First-principles data

* HfZrCoSi2 (100) surface in I-4m2, t_film = 5.7 Å: HSE (remark: doubtful) work function φ 4.0 eV
* BaCu2InS4 in I-42m, neutral In-on-Ba antisite, 32-atom supercell: r²SCAN mean outward NN displacement Δr around the defect -0.224 angstrom, largest host-atom relaxation distance 0.392 angstrom
* CrAsTe in Pca2_1: GGA-PBEsol ΔH_f -0.1 eV atom⁻¹
* Mg2Pd3Sn2 in R3m: HISS density of states within about 0.4 eV of the Fermi energy 0.308 states/eV per atom
* TaVGe in P-62m: MS2 theoretical E_gap 0.0 eV
* ordered YTe0.5Se0.5 (110) surface in P4mm, t_film = 5.8 Å: PET-OMAD-S (machine-learned potential) (remark: doubtful) surface energy γ 0.3 J/m^2
* ordered SrMg0.5Zn0.5, (110) thin film, t ≈ 8 Å, outermost Mg atoms replaced with Ga: HSE work function φ 2.9 eV
* Cd4Te2SSe in Cm: Stillinger-Weber (force field) isotropic aggregate V_S 2.107 km/s, Debye temperature derived from elastic moduli 225.1 K
* CaPd2GaGe (100) surface in P4/nmm, t_film = 8.3 Å: vdW-DF-cx (remark: doubtful: it includes the strain energy of another functional's geometry) surface energy γ 1.3 J/m^2
* Y2SiSe in I4_1/amd: GGA-PBEsol (remark: without LO-TO splitting) maximum zone-center phonon frequency (no LO-TO splitting) 289 cm-1
* Ni3Sn-type Ti3In, Au-for-In substitution, 1 of 6 replaced: TM (remark: doubtful: it includes the strain energy of another functional's geometry) substitutional energy 0.3 eV
* Zr3Ta2AlC2 (11-20) surface in P3m1, t_film = 7.9 Å: GGA-PBEsol work function φ 3.3 eV
* NaPSe3 (100) surface in P-1, t_film = 17.6 Å: r²SCAN surface energy γ 0.1 J/m^2
* Pd12Al3Cd in Im-3m: r²SCAN theoretical E_gap 0.0 eV
* RhHg2 in P4/mmm, Zn-for-Hg substitution, 1 of 16 replaced: r²SCAN+SOC (remark: doubtful: it includes the strain energy of another functional's geometry) substitutional energy -0.2 eV
* Hg2Zn5Se2Te5 in P1, neutral Se-site vacancy (next to 1 Hg and 3 Zn), pure-element reservoirs, 28-atom supercell: r²SCAN (remark: doubtful: a label or description may not fit the structure that was computed) ΔE_f 2.0 eV